Compound  Space group  Case  Theory  Net magnetic moment [μB/atom]
CuCo<sub>6</sub>(001) surface  C2/m  film thickness 7.3 Å  PBEsol+SOC  1.46